DFT results

cubic CrNpO6Ra2 (Fm-3m) by r²SCAN+U → sizes of spin moments (with spin-orbit coupling, Cr) 2.49 μB, sizes of spin moments (with spin-orbit coupling, Np) 1.67 μB, net spin moment (with spin-orbit coupling) 1.12 μB per formula unit
orthorhombic Mg2O4Tc (Imm2) by DFT-r2SCAN → nearest neighbours (Mg–O) 1.92 Å, nearest neighbours (Tc–O) 1.99 Å
rhombohedral AlLuO3 (R-3c) by r²SCAN shifted to the HSE06 gap → refractive index at long wavelengths 1.95, electronic permittivity 3.79, refractive index at 589 nm 1.97, birefringence at long wavelengths 0.043, birefringence at 589 nm 0.043, Abbe number 59 [lab value: AlLuO3 (Pnma): refractive index 1.94 (single crystal, at 365 nm, Ce-activated)]
Ru6Ga5Sb (Immm), 99Ru Mössbauer spectrum by DFT-r2SCAN → mean isomer shift against Ru metal -0.64 mm/s
tetragonal CuMnPd6 (P4/mmm) by DFT-r2SCAN → states at the Fermi level per eV per atom of its element (Mn 3d) 0.15, states at the Fermi level per eV per atom of its element (Pd 4d) 1.04, states at the Fermi level per eV per atom of its element (Cu 3d) 0.19
rhombohedral Ag8AuCa3 (R3m) by DFT-r2SCAN → states at the Fermi level per eV per atom of its element (Ca 3d) 0.44, states at the Fermi level per eV per atom of its element (Ag 4d) 0.048, states at the Fermi level per eV per atom of its element (Au 5d) 0.032
BaGa4O7 (P63/m) by GW (G0W0 from r²SCAN) → calculated band gap 5.6 eV
orthorhombic FeMn2S4 (Imma) by DFT-r2SCAN → mean Bader basin volume (Mn) 11.8 Å³, mean Bader basin volume (Fe) 10.0 Å³, mean Bader basin volume (S) 24.1 Å³